DFT results

PBE0-D3(BJ)//ωB97X-D3(BJ) gives the gas-phase dissociative ionization e⁻ + GaH3(SMe2) → GaH3 + Me2S⁺ + 2 e⁻ (remark: not checked against measurements) a thermochemical threshold energy at 0 K of 9.23 eV.
PBE0-D3(BJ)//ωB97X-D3(BJ) predicts that dissociative electron ionisation of an isolated MgF(NH2) molecule into MgF⁺, neutral NH2 and 2 outgoing electrons (remark: not checked against measurements) has a thermochemical threshold energy at 0 K of 11.30 eV.